Compound	Space group	System	Method	Remark	Result
diffusive transport of ruthenium along the Σ5[001](310) symmetric tilt GB in molybdenum (bcc)	-	-	RPBE	the same calculation in r2SCAN missed its lab check	migration barrier of the Ru interstitial or interstitialcy (along [001]) 0.80 eV; migration barrier of the Ru interstitial or interstitialcy (along [1-30]) 0.80 eV
hydroxylated (0001) surface of α-Al₂O₃ with a bridging OH density of 15.3 nm⁻²	-	reaction O-AlMeCl* + O3 → O-AlCl(OOOMe)* (oxidant's insertion; following O-H* + AlMe2Cl → O-AlMeCl* + CH4; the grafted Al is bonded to one O and two OH of the surface), 1.37 nm² cell	HSE06-D3(BJ)//r2SCAN+rVV10	not checked against measurements; a barrierless path may exist; a higher saddle may lie on the way; one determinant describes ozone poorly; the saddle covers only a later part of the step; the saddle covers only part of the step	reverse barrier 2.30 eV
interstitial O defect in the near-interface region of an amorphous HfO₂/monolayer WS₂ stack	-	0.1 Å into the monolayer WS2 from interface 1, bonded to 1 S at charge 0, bonded to 1 H + 1 Hf at charge -2	TASK	one site in one model; the defect moves or rebonds away from this site; the same calculation in HSE06 missed its lab check	effective correlation energy U (charge -1) -1.80 eV
reaction 2 Ni(iPr-amd)2(g) + 3/2 SiH3Cl(g) → Ni2Si(s) + 4 CH3CH(CH3)NC(CH3)NC(CH3)CH3(g) + 1/2 SiHCl3(g) + 4 H2(g)	-	iPr-amd: N,N'-diisopropylacetamidinate	ωB97M-V with measured sublimation enthalpies and rev-vdW-DF2's formation energy of the solid	this method missed its lab check	reaction enthalpy at 298 K -0.70 eV
amorphous gallium-zinc oxide (1:1 Ga:Zn)	-	Ga atom (neighbours O at 1.82, 1.83 and 1.93 Å; H at 1.63 Å; nearest metal Ga at 3.05 Å; 1.63 Å from the defect) at an O vacancy holding one H (charge +1; as H on metal; the missing O was bonded to 1 Ga and 2 Zn; nearest metals Ga at 1.7 Å, Zn at 2.0 Å, Zn at 2.2 Å, Zn at 2.9 Å and Zn at 3.8 Å)	LAK ΔSCF on r2SCAN geometries	not checked against measurements; a learned potential made the glass; without the cell's charged background, about 0.2 eV higher per unit of positive charge	core-level Ga 2p binding-energy shift (relative to its element's mean in the defect-free film) 0.47 eV
non-crystalline ZrF₄	-	reaction Zr* + 4 F* + 4 H2(g) → Zr vacancy + ZrH4(g) + 4 HF(g) at a top Zr atom (originally bonded to 6 F), 1.39 nm² cell	ωB97M-V//r2SCAN+rVV10	r2SCAN+rVV10 missed its lab check on which materials etch; one site of one small amorphous model	overall reaction energy per atom removed 12.15 eV
4H-SiC	P63mc	S on C's site next to interstitial O, 4H polytype, charge +1, spin 1/2, on the quasi-cubic site of C, about C1 symmetry, nucleus: Si with 4 C at 1.80 to 1.89 Å, 1.8 Å from the atom with the most spin	r2SCAN on HSE06 geometries	this charge is never the stable one; the isotropic part lacks core polarization	isotropic ²⁹Si hyperfine coupling a 29.9 MHz; axial ²⁹Si hyperfine coupling b (A∥ = a + 2b) -1.78 MHz
amorphous Si:H at 10 at.% H concentration (cell composition H₁₂Si₁₀₈)	-	one NH3 molecule, at one cell's bottleneck, in a ring of 16 Si atoms, centred 0.81 Å from the nearest atom of the undisturbed glass, closest contact H to H 1.64 Å	transition-state theory on r2SCAN+rVV10	not checked against measurements; a learned potential made the glass; may hold only below about 10^-5 Pa; for the intact gas, which may also react with the glass; uncertain by an order of magnitude or more; a real film may be far more permeable	log10 of the permeability in mol/(m s Pa) (that cell's, dilute gas, 25 °C) -35.4